ordered ZnSe0.6Te0.4 (R3m, no. 160) by DFT (r2SCAN) -> lowest optical phonon at the zone centre (negative if imaginary) 32.91 cm⁻¹, mean lattice thermal conductivity at 300 K 10.01 W/(m K), lattice thermal conductivity across the c axis at 300 K 10.96 W/(m K), mean lattice thermal conductivity at 300 K with a single isotope of each element 10.47 W/(m K)
MnOsAl (P4/nmm), +1% uniaxial strain along [100] by DFT (r2SCAN) -> lowest optical phonon at the zone centre (negative if imaginary) 129.9 cm⁻¹
BaCdEu4 (P4/mmm, no. 123), on the lattice of BaEu4Y by DFT (PBEsol) -> lowest optical phonon at the zone centre (negative if imaginary) 32.08 cm⁻¹
H2SSr2 (I4/mmm, no. 139) by DFT (r2SCAN) -> lowest optical phonon at the zone centre (negative if imaginary) 95.88 cm⁻¹, mean electronic relative permittivity 4.265, long-wavelength refractive index (mean over directions) 2.065, birefringence (extraordinary less ordinary index) 0.018
Mo5Sc (P4/mmm, no. 123) by DFT (PBEsol) -> lowest optical phonon at the zone centre (negative if imaginary) 93.37 cm⁻¹, resistivity from phonons at 300 K (in the basal plane) 9.920 μΩ cm, resistivity from phonons at 300 K (along c) 25.49 μΩ cm, electron-phonon coupling constant λ 0.371, electrons' mean free path at 300 K 8.082 nm
SrFe2SiP (I4mm) by DFT (PBEsol) -> lowest optical phonon at the zone centre (negative if imaginary) 151.8 cm⁻¹
delta-WN (P-6m2), +1% biaxial strain in the (10-10) plane by DFT (r2SCAN) -> lowest optical phonon at the zone centre (negative if imaginary) 447.0 cm⁻¹
nickel orthogermanate (Ni2GeO4) (Fd-3m, no. 227) by SevenNet-l3i5 (machine-learned potential) -> lowest optical phonon at the zone centre (negative if imaginary) 132.2 cm⁻¹